Calculated properties

formula & system & method & principal ¹⁷O hyperfine value (smallest in size) [MHz] & principal ¹⁷O hyperfine value (middle in size) [MHz] & principal ¹⁷O hyperfine value (largest in size) [MHz] & core-polarization part of the isotropic ¹⁷O hyperfine coupling [MHz] \\
\hline
low quartz (silica) & boron–vacancy complex (BSi–VO), charge 0, spin 1/2, about C1 symmetry, nucleus: O with 1 B at 1.36 Å and 1 Si at 1.62 Å, 3.55 Å from the atom with the most spin & HSE06 hybrid DFT & -5.16 & -5.18 & -9.74 & 0.94 \\